First-principles data

| crystal | space group | theory | V/N [Å^3/atom] |
|---|---|---|---|
| YRu<sub>3</sub>AlSn | No. 194 | DFT-r2SCAN | 18.2 |